compound & case & functional & remark & initial-state O 1s binding-energy shift (relative to its element's mean in the defect-free film) [eV] & initial-state O 1s binding-energy shift (relative to the same atom without the defect) [eV] \\
\hline
amorphous In-Ga-Zn oxide (In:Ga:Zn = 1:2:1) & O atom (bonded to 1 Ga and 2 Zn; 2.92 Å from the defect) at interstitial H (charge +1; as a hydroxyl; nearest metals Ga at 2.4 Å, Ga at 2.8 Å, Ga at 2.8 Å, Zn at 2.8 Å and Ga at 2.9 Å) & r²SCAN & not checked against measurements; a learned potential made the glass; includes a lasting rearrangement of the glass; without the cell's charged background, about 0.2 eV higher per unit of positive charge; with the core hole its sign may differ & -0.44 & -0.02 \\